cubic La4PoTe3 in Pm-3m, cubic, neutral vacancy on the La sublattice (VLa) (next to 6 Te), relative to the pure elements, supercell of 32 atoms
functional: LDA+SOC
remark: doubtful: it includes the strain energy of another functional's geometry
ΔEf: 2.0 eV